Calculated properties

Q: What does r2SCAN give for barium yttrium zirconium nitride (BaY2Zr6N9) in C2/m?
A: The surface energy of the most stable facet and termination is 0.74 J m-2.

Task: estimate the r2SCAN result for RbLa4As2Te3 in R3m.
Answer: surface energy of the most stable facet and termination 0.72 J m-2

Q: What does r2SCAN give for KY2Th6Al14Te2 in R-3m?
A: The surface energy of the most stable facet and termination is 0.44 J m-2 and the electron work function for the energetically most favorable surface orientation and termination is 1.04 eV.

Task: estimate the r2SCAN result for lanthanum scandium hafnium nitride (LaSc18Hf5N24) in P-3m1.
Answer: surface energy of the most stable facet and termination 1.26 J m-2 and electron work function for the energetically most favorable surface orientation and termination 1.90 eV